Calculated properties

(112̄3)-oriented Bi₂MoTe₂ surface (R3̄m, No. 166) by r²SCAN+rVV10 (remark: perhaps lowered by a distortion) -> surface energy γ 0.6 J/m^2
(100)-oriented TlNbI₃BrCl₂ surface (P1, No. 1) by r²SCAN+rVV10 (remark: may be polar) -> surface energy γ 0.2 J/m^2
(101̄1)-oriented germanium selenide surface (P6₃mc, No. 186) by DFT (r2SCAN) -> surface energy γ 0.3 J/m^2
(210)-oriented Ba₂Zn₂ClF₇ surface (P2₁/m, No. 11) by DFT (r2SCAN) -> surface energy γ 0.5 J/m^2
(103)-oriented YSiBrF₄ surface (P2₁/m, No. 11) by DFT (r2SCAN) -> surface energy γ 0.2 J/m^2
(311̄)-oriented ZnAlSiAsTe₃ surface (Cm, No. 8) by DFT (r2SCAN) -> surface energy γ 0.4 J/m^2
(100)-oriented magnesium cobalt sulfide surface (Fd3̄m, No. 227), spin-unpolarized by DFT (r2SCAN) -> surface energy γ 0.9 J/m^2
InAl3As4 (Pmn21), (230) surface by r²SCAN+rVV10 -> surface energy γ 0.8 J/m^2
Pd19Pt2Au6O30 (Immm), (100) surface by DFT (r2SCAN) -> surface energy γ 0.1 J/m^2
(202̄1)-oriented Ca₂PtInGaAs₃ surface (P6̄m2, No. 187) by r²SCAN+rVV10 -> surface energy γ 1.1 J/m^2
(0001)-oriented LaPtTaO₆ surface (P312, No. 149) by DFT (r2SCAN) -> surface energy γ 1.2 J/m^2
(202̄5)-oriented Bi₄Ru₃IrO₁₄ surface (R3̄m, No. 166) by DFT (r2SCAN) -> surface energy γ 1.0 J/m^2
(022̄1)-oriented TiW₃ surface (R3̄m, No. 166) by DFT (r2SCAN) -> surface energy γ 3.4 J/m^2
Li5Cu2Al2 (P-3m1), (0001) surface by DFT (r2SCAN) -> surface energy γ 0.5 J/m^2
Na2In3Ge3 (P63cm), (11-21) surface by DFT (r2SCAN) -> surface energy γ 0.6 J/m^2
(101̄2)-oriented AcInGa surface (P6₃mc, No. 186) by r²SCAN+rVV10 -> surface energy γ 0.9 J/m^2
(110)-oriented Ga₃GeSbAs₂ surface (Pmn2₁, No. 31) by r²SCAN+rVV10 -> surface energy γ 0.9 J/m^2
(311)-oriented TcTeSe surface (F4̄3m, No. 216) by r²SCAN+rVV10 -> surface energy γ 0.9 J/m^2
(0001)-oriented Bi₆CdTe₄ surface (P3̄m1, No. 164) by r²SCAN+rVV10 -> surface energy γ 0.2 J/m^2
Hg3CdGa2S2Cl6 (P-1), (001) surface by DFT (r2SCAN) -> surface energy γ 0.2 J/m^2
(112̄1)-oriented AlGe₂Si₂As surface (P3m1, No. 156) by DFT (r2SCAN) (remark: may be polar) -> surface energy γ 1.2 J/m^2
(100)-oriented tetraarsenic pentasulfide surface (P2₁/m, No. 11) by r²SCAN+rVV10 -> surface energy γ 0.2 J/m^2
(012)-oriented BPH₄ surface (Pmn2₁, No. 31) by r²SCAN+rVV10 -> surface energy γ 0.2 J/m^2
(201̄)-oriented C₁₄H₂₄ surface (C2/m, No. 12) by r²SCAN+rVV10 -> surface energy γ 0.1 J/m^2
(112̄0)-oriented FeAl₃N₄ surface (P6₃mc, No. 186) by DFT (r2SCAN) -> surface energy γ 2.2 J/m^2
(110)-oriented Sn₂GeO₆ surface (P4₂/mnm, No. 136) by DFT (r2SCAN) -> surface energy γ 1.2 J/m^2
(010)-oriented wurtzite-stannite Cu₂CdSiS₄ surface by DFT (r2SCAN) -> surface energy γ 0.2 J/m^2
AgPtRhO4 (Imma), (103) surface by DFT (r2SCAN) (remark: may be polar) -> surface energy γ 1.5 J/m^2
(010)-oriented Lu₂SnS₅ surface (Imm2, No. 44) by DFT (r2SCAN) (remark: may be polar) -> surface energy γ 1.1 J/m^2
(101̄7)-oriented Sc₂Al₄WO₁₂ surface (R3̄, No. 148) by DFT (r2SCAN) -> surface energy γ 1.5 J/m^2
(12̄1)-oriented (BF₃)(SOF₂)(CF₄)₂ surface (P1, No. 1) by r²SCAN+D4 (remark: perhaps lowered by a distortion) -> surface energy γ 0.1 J/m^2
SrW4C4 (I4/m), (130) surface by DFT (r2SCAN) -> surface energy γ 2.0 J/m^2